First-principles data

At the rev-vdW-DF2 level, Cr2MoCN2 in Amm2 (P = 4 GPa) shows a density of states at the Fermi level of 0.572 states/eV per atom.
According to DFT (PBEsol), RhCo in P$\bar{6}$m2 (+1.5% biaxial strain parallel to (11$\bar{2}$0), zero out-of-plane strain) has a density of states at the Fermi level of 1.103 states/eV per atom, an average band velocity magnitude at E$_{F}$ of 3.660 10⁵ m/s, a spin polarisation of the electronic states near the Fermi level of -18.25 %, a largest local magnetic moment (spin contribution) of 1.962 μB, a strain-induced change in total energy of 9.488 meV/atom and an average in-plane stress (tensile positive) of 8.159 GPa.
According to DFT (PBE), TiN in P63/mmc has a density of states at the Fermi level of 0.576 states/eV per atom.
At the DFT-LDA level, rock-salt scandium nitride in Fm$\bar{3}$m shows a density of states at the Fermi level of 0.033 states/eV per atom.